Q: What does HSE06 ΔSCF on r2SCAN+rVV10 geometries give for an O atom (bonded to N, and to Hf of the surface) of intact adsorbed N2O on fluorinated monoclinic HfO$_2$(001) with 7.6 × 10¹⁴ bridging F atoms/cm² (areal coverage of 0.95 per square nanometer) (remark: its lab check passed, but had no case like this; one of several forms of this termination; the surface is metastable, as it has a lower form)?
A: The O 1s binding energy (referenced to the vacuum level of the adsorbate-free surface, calibrated to one measured line) is 541.51 eV and the O 1s chemical shift referenced to the substrate's own O 1s line is 5.03 eV.

Task: estimate the r2SCAN+rVV10 result for a Si adatom on Mo(211) (remark: the slab's magnetism may be an artefact).
Answer: ΔE for adatom–surface atom exchange 0.624 eV

Q: What does DD-PBE0 on HSE06 geometries give for C on O's site next to Cl on O's site in monoclinic ZrO2 (P21/c) (charge 0, spin 1/2, on the O site with 4 Zr at a mean 2.21 Å and the O site with 3 Zr at a mean 2.09 Å, about C1 symmetry, nucleus: Zr with 5 O at 2.06 to 2.26 Å, 1 C at 2.31 Å and 1 Cl at 2.43 Å, 2.31 Å from the atom with the most spin) (remark: this charge is never the stable one; the isotropic part is numerically unsure by about 3 MHz; the isotropic part lacks core polarization)?
A: The ⁹¹Zr Fermi contact term A$_{iso}$ is -11.4 MHz.

Task: estimate the DFT (PBEsol) result for the open step (edge ∥ [11$\bar{2}$]) on the (111) surface (N termination) of TiN (Fm$\bar{3}$m) (unreconstructed, step height one layer, (243) vicinal with 8.9 Å terraces, runner-up edge termination by PBEsol energy (chemical potentials midway between pure-element limits), minimum-coordination atom N with 2 neighbours, stoichiometric step).
Answer: excess broken bonds over the flat terrace per repeat unit of the step edge (bond length ≤ 2.53 Å) 2, periodicity L along the step direction 5.16 Å and step height h 2.43 Å

Task: estimate the r2SCAN meta-GGA result for a Zn atom (bonded to 4 O; 3.19 Å from the defect) at an O vacancy (charge +2; the missing O was bonded to 3 In and 1 Zn; nearest metals In at 2.3 Å, In at 2.4 Å, In at 2.7 Å, Zn at 2.8 Å and Zn at 3.2 Å) in amorphous In-Zn mixed oxide with a molar In-to-Zn ratio of 1:5 (remark: such values missed their lab check; a learned potential made the glass).
Answer: electric quadrupole interaction constant C_Q(⁶⁷Zn) 24.2 MHz and EFG tensor asymmetry 0.32

Task: estimate the r2SCAN meta-GGA result for an O atom (bonded to 2 In and 1 Ga; 3.37 Å from the defect) at interstitial H (charge -1; as a hydroxyl; nearest metals Ga at 2.4 Å, Ga at 2.5 Å, Ga at 2.6 Å, Ga at 2.6 Å and In at 2.8 Å) in amorphous In-Ga oxide (In:Ga = 1:2) (remark: not checked against measurements; a learned potential made the glass; metals trap two of the electrons, and in HSE06 such forms are almost never as stable as charge +1; includes a lasting rearrangement of the glass; without the cell's charged background, about 0.2 eV higher per unit of positive charge; with the core hole its sign may differ).
Answer: initial-state O 1s core-level binding energy shift relative to the O average in the defect-free film -0.58 eV and change in the atom's initial-state O 1s binding energy on introducing the defect -0.34 eV

Q: What does RPBE ΔSCF on r2SCAN+rVV10 geometries give for a Si atom (in C5H16NSi2; bonded to N and 2 C, and to Pt of the surface) of reacted SiMe3(NHSiMe3) (split into C5H16NSi2 (on Pt) and CH3 (on Pt)) on uncovered (111) face of platinum (areal coverage of 0.94 per square nanometer) (remark: not checked against measurements; other products may be lower)?
A: The core-level Si 2p3/2 binding-energy shift (relative to Si bonded to N and 3 C in gaseous SiMe3(NHSiMe3), after adding the adsorbate-free surface's work function) is -0.20 eV.

Q: What does ωB97M-V/SMD//B3LYP-D4 give for Si–O scission (cluster: Si(CH$_3$)$_2$(OH)-OSi(OH)$_3$, model for: low-k OSG, etchant: aq. H$_2$PO$_4$⁻) (plus 3 explicit H2O, etchant conc. 1 M, proceeding associatively) (remark: this method missed its lab check; a lower path may exist)?
A: The ΔE‡_elec(gas) contribution to ΔG‡ (25 °C) is 142.4 kJ mol⁻¹, the continuum solvation contribution to the Gibbs energy of activation at 25 °C is -37.3 kJ mol⁻¹, the zero-point correction to the Gibbs free energy barrier at 25 °C is -5.5 kJ mol⁻¹, the thermal enthalpy contribution to the Gibbs free energy of activation at 25 °C is -2.3 kJ mol⁻¹ and the −TΔ‡S (25 °C) is 5.7 kJ mol⁻¹.

Q: What does r2SCAN+rVV10 give for the reaction GeH4(g) → GeH3* + H* (dissociative adsorption; GeH3 goes to the Ga atom and H to the P atom) at two bonded surface atoms (bare Ga and bare P) on clean GaP(110) (1.25 nm² cell)?
A: The ZPVE correction to ΔE‡ referenced to the adsorbed reactants is -0.09 eV, the change in zero-point energy from the separated reactants to the transition state is -0.06 eV, the change in zero-point energy upon adsorption, before any reaction is 0.03 eV and the ZPVE correction to the reaction energy from separated reactants to the product is 0.03 eV.

Task: estimate the optB86b-vdW on r2SCAN geometries result for Bi on Al's site in Ru2Al3 (I4/mmm) (the lowest of the inequivalent sites) (remark: not checked against measurements).
Answer: dissolution energy of Bi with elemental bulk Bi and Al as reference states 2.85 eV

Q: What does ωB97X-D3(BJ) give for the activated complex in the gas-phase protolytic reaction between SiHF$_3$ and H$_2$ that yields SiH$_2$F$_2$ and HF (along the singlet reaction coordinate)?
A: The imaginary frequency magnitude is 1054 cm⁻¹, the Si–H distance for the extra bond between the two reactants is 1.77 Å, the MBO(Si–H) for the additional bond between reactants 1 and 2 is 0.20 and the sum of Hirshfeld charges on the atoms of the first reactant is -0.11 e.

Task: estimate the HSE06//r2SCAN+rVV10 result for initially bare Si(100), with buckled dimers (p(2×2)), after adsorbing 6.8 S per nm² (1.18 nm² cell) (remark: a rebuilt layer, which a real surface needn't reach; r2SCAN+rVV10 missed its lab check on level shifts).
Answer: highest occupied energy level in the top half of the slab with respect to vacuum -6.26 eV and CBM of the slab's upper half vs. vacuum -4.62 eV

Q: What does LAK with a full core hole on r2SCAN geometries give for an O atom (of a hydroxyl; neighbours Ga at 2.00 Å (which has 5 O), Zn at 2.04 Å (4 O), In at 2.35 Å (6 O); H at 0.974 Å; 0.97 Å from the defect) at interstitial H (charge +1; as a hydroxyl; nearest metals Ga at 2.4 Å, In at 2.5 Å, Zn at 2.6 Å, Zn at 2.7 Å and In at 3.2 Å) in amorphous In-Ga-Zn oxide (In:Ga:Zn = 2:1:3) (1 eV broadening, energy scale calibrated to ZnO's measured peak) (remark: such values missed their lab check; a learned potential made the glass; includes a lasting rearrangement of the glass)?
A: The O K-edge absorption onset at a cross section of 0.25 Mb is 533.52 eV, the intensity-weighted mean energy of the O K-edge absorption (528–548 eV) is 539.62 eV, the O K-edge XANES peak energy (peak 1 of 3) is 535.8 eV, the energy of the 2nd of 3 maxima in the oxygen K-edge X-ray absorption spectrum is 539.2 eV and the O K-edge XANES peak position (peak 3 of 3) is 541.2 eV.

Q: What does LDA on r2SCAN+rVV10 geometries give for a zero-bias MIM junction of FE HfO$_2$(001) (Pca2_1) with W(110) on both sides (8 cation planes thick, bcc W strained to fit the film, abrupt single-domain model, polarization counted from cubic fluorite, with 1/2 O added and 1/2 H added for each outermost cation at its top interface) (remark: not checked against measurements; such voltages were far off in lab checks, mostly with the wrong sign)?
A: The built-in voltage V$_{bi}$ (top minus bottom electron barrier, D = 0) is -0.01 V.

Task: estimate the r2SCAN on r2SCAN+rVV10 geometries result for an F atom (in F3W; bonded to W, and to Si of the surface) of the adsorbed product of the step WF5* → WF4* + F* (earlier: WF6 dissociates at its bond to F) on adsorbate-free β-Si$_3$N$_4$(0001) (areal coverage of 0.67 per square nanometer) (remark: the surface is metastable, as it has a lower form; the product may have lower forms).
Answer: F Bader charge (ground state) -0.83 e, Bader atomic charge q(F) in the core-hole final state, hole charge counted -0.05 e and ΔN$_{Bader}$ of the adsorbate (core-hole state minus ground state, overestimates charge transfer) 0.27

Task: estimate the rev-vdW-DF2 result for the reaction ScCp2Cl* → Sc(cyclo[CCHCHCHCH])CpCl* + H* on Al/Sc-terminated Al3Sc(111) precovered with 6.9 Cl per nm² (slab area 2.03 × 10⁻¹⁴ cm² per cell) (remark: this method missed its lab check on clean surfaces' barriers; an adsorbed state may be short-lived).
Answer: energy barrier for the surface reaction from the adsorbed initial state 1.13 eV

Task: estimate the r2SCAN meta-GGA result for N on the O site complexed with S on the O site (N$_{O}$–S$_{O}$) in wurtzite ZnO (charge +2, C1 symmetry, atom: the defect's N, with 1 S and 3 Zn as neighbours).
Answer: on-site IFC along the stiffest principal axis (rest of the lattice fixed) 19.8 eV/Å², self-force constant along the middle principal axis with the rest of the lattice frozen 11.7 eV/Å² and self-force constant along the softest principal axis with the rest of the lattice frozen 7.78 eV/Å²

Task: estimate the harmonic transition-state theory on rev-vdW-DF2 result for Al(N(CH₃)₂)2* + RuCl₂(CO)₃* → Al(N(CH₃)₂)2Cl* + RuCl(CO)₃* on the Al/Ru-terminated RuAl(110) surface (remark: this method missed its lab check on barriers; the barrier may be too low, as DFT didn't follow the whole path).
Answer: log10 of the forward reaction rate per site in s⁻¹ at unit coverages and 200 °C 7.2, log10 of the forward reaction rate per site in s⁻¹ at unit coverages and 300 °C 8.1, log10 of the forward reaction rate per site in s⁻¹ at unit coverages and 400 °C 8.7 and log10 of the reverse rate constant in s⁻¹ at 300 °C, per site at unit coverages -0.7

Task: estimate the harmonic transition-state theory on RPBE//rev-vdW-DF2 result for HCl* → Cl* + H*, IrAl(110), Al/Ir-terminated, 7.8 Cl·nm⁻² pre-adsorbed (slab area 1.02 × 10⁻¹⁴ cm² per cell) (remark: the layer rearranges into a higher form than its reference, and a lower one may exist; the barrier may be too high, as the path starts above the reactants' lowest state).
Answer: log10 of the reverse rate constant in s⁻¹ at 300 °C, per site at unit coverages 7.5

Q: What does ωB97X-D3(BJ) give for the prereaction complex for the ligand exchange TiH$_3$I(g) + SiH$_4$(g) → TiH$_4$(g) + SiH$_3$I(g) (multiplicity = 1)?
A: The MBO(H–Si) for the additional bond between reactants 1 and 2 is 0.28 and the sum of Hirshfeld charges on the atoms of the first reactant is -0.15 e.

Q: What does harmonic transition-state theory on RPBE//rev-vdW-DF2 give for the reaction Ru(PhEt)(chd)* → Ru(chd)* + PhEt* on Ru(10-15) precovered with 11.8 H per nm² (1.69 nm² cell, PhEt: ethylbenzene, chd: 1,3-cyclohexadiene) (remark: the barrier may be too high, as the path starts above the reactants' lowest state; any barrier to entering the layer is left out; may be too fast, as any rise to the separated fragments isn't counted)?
A: The log10 of the unblocked reaction probability per gas-surface encounter at 300 °C (no blocking by the layer) is -6.4.

Q: What does r2SCAN+rVV10 give for the reaction AsH2C(CH3)3(g) → AsHC(CH3)3* + H* (dissociative adsorption) at two atoms of one trimer (bare As and bare As) on bare InAs(111)B surface in its (2×2) phase (slab model with a 1.92 nm² lateral cell)?
A: The zero-point vibrational contribution to the activation energy out of the adsorbed precursor state is -0.07 eV, the ΔE$_{ZPE}$ of the TS with respect to the separated reactants is -0.07 eV, the ZPE(adsorbed state before reaction) − ZPE(separated reactants) is 0.00 eV and the ZPE(product) − ZPE(separated reactants) is 0.00 eV.

Q: What does PBEsol on HSE06 geometries give for Au on the Al site (Au$_{Al}$) in wurtzite AlN (P6$_3$mc) (charge +1, spin 3/2, about C3v symmetry, nucleus: N with 3 Al at 1.89 to 1.91 Å and 1 Au at 2.11 Å, 2.11 Å from the atom with the most spin, mean of 3 alike)?
A: The ¹⁴N isotropic hyperfine coupling constant is 4.35 MHz, the ¹⁴N dipolar HFCC A$_{dip}$ (A∥ = A$_{iso}$ + 2A_dip) is 4.72 MHz, the ¹⁴N quadrupole coupling constant e²qQ/h is 3.62 MHz and the site spin magnetisation (Voronoi-cell integration) is 0.410 electrons.

Task: estimate the transition-state theory on RPBE//r2SCAN+rVV10 result for the reaction ZnEt* → Zn* + Et* (further dissociation; following ZnEt2 → ZnEt* + Et*; the grafted Zn is bonded to one Ge of the surface) on clean buckled-dimer Ge(100)-p(2×2) (slab model with a 1.28 nm² lateral cell) (remark: not checked against measurements).
Answer: lg(k/s⁻¹) at 100 °C 1.1, lg(k/s⁻¹) at 200 °C 3.4, lg(k/s⁻¹) at 300 °C 4.9 and lg(k/s⁻¹) at 400 °C 6.0